DFT results

Al2 B1 Ga1 N4 (I-4), -3% biaxial strain in the (001) plane, other dimensions held by DFT-LDA -> computed band gap 3.1 eV
Ga2 S2 Se1 (Cc), -2% biaxial strain in the (001) plane by Hartree-Fock -> lowest optical-branch frequency at the BZ center (negative for an imaginary mode) 73.72 cm^-1
Mg2OsRuO8 (P2) by HSE06 hybrid DFT -> ΔHf -1.5 eV per atom
Ga4AsP3 (Amm2) by DFT-LDA -> highest phonon frequency at q = 0 for the cell used in the calculation 401.9 cm^-1, alloy formation enthalpy from the P42/mnm parent compounds GaAs and GaP 4.753 meV atom⁻¹
L1₁-ordered PtCu by N12 -> computed band gap 0.0 eV
As4 Ba1 Ca3 P4 (Cm) by MACE-MPA-0 (machine-learned potential) -> polycrystalline transverse sound velocity 2.227 km s⁻¹, Debye temperature from elastic constants 258.0 K
Ga4 S1 Se3 (P63mc), -2.4% biaxial strain in the (0001) plane by HSE06+D3(BJ) -> lowest optical-branch frequency at the BZ center (negative for an imaginary mode) 14.76 cm^-1
In1 Ni2 Sn1 (P4/mmm) by GGA-PBEsol -> polycrystalline transverse sound velocity 1.880 km s⁻¹, Debye temperature from elastic constants 255.5 K
Ti4Ni4In2BiSb (I-4), -0.5% biaxial strain in the (001) plane by GGA-PBEsol (remark: without LO-TO splitting) -> highest Γ-point phonon frequency 268 cm^-1
Nb4 Rh1 (R-3m) by HSE06 hybrid DFT (remark: doubtful: it includes the strain energy of another functional's geometry) -> ΔHf -0.2 eV per atom
In4Sb3Bi (P-43m), +4.5% biaxial strain in the (001) plane by BEEF-vdW -> volume per atom 40 Å3/atom
AlP (aluminium phosphide) (P42/mnm) by AFQMC -> cohesive energy 4.234 eV per atom [observed: AlP (zincblende, F-43m): cohesive energy 198 kcal/mol]
NiZn2Si (I-4m2) by GGA-PBEsol -> density of states N(E) averaged over approximately EF ± 0.2 eV 0.487 states/eV per atom, average Fermi velocity 5.794 10⁵ m/s
Mo2 O6 Ti1 V1 (R3), +1.2% biaxial strain in the (0001) plane by PET-OMat-S (machine-learned potential) (remark: without LO-TO splitting) -> highest Γ-point phonon frequency 606 cm^-1
Be2Zn4S2Te3Se (C2) by GGA-PBEsol -> mean electronic dielectric constant ε∞ 7.615, orientationally averaged refractive index in the long-wavelength limit 2.760
delta-Sb2Te by OFR2 -> density of states N(E) averaged over approximately EF ± 0.2 eV 0.068 states/eV per atom
LaZr2Ir2 (I4/mmm) by MS2 (remark: doubtful: it includes the strain energy of another functional's geometry) -> ΔHf -0.7 eV per atom
Mo4 S3 Se1 Te4 (P3m1) by r2SCAN+rVV10 (remark: without LO-TO splitting) -> highest Γ-point phonon frequency 374 cm^-1
Nb8Al (Fmmm) by GFN1-xTB (tight binding) -> bulk modulus 112 GPa
Au1 Br1 Cs2 (P4/mmm) by GGA-PBEsol (remark: without LO-TO splitting) -> highest Γ-point phonon frequency 78 cm^-1
As1 Bi3 In4 (Pmm2) by N12 -> ΔHf 0.1 eV per atom
As1 Au2 P1 Se8 (P1) by HSE06+D3(BJ) -> volume per atom 27 Å3/atom
C1 Sn1 Ti3 (Pm-3m) by HSE06 hybrid DFT (remark: without LO-TO splitting) -> highest Γ-point phonon frequency 629 cm^-1
Cd3 Te4 Zn1 (R3m) by GGA-PBEsol -> mh* (harmonic average over directions) 0.148 m0, Hill shear modulus 15.64 GPa, isotropic Young's modulus in the Voigt–Reuss–Hill (VRH) scheme 41.82 GPa, stiffness matrix element C11 66.31 GPa, stiffness matrix element C12 31.47 GPa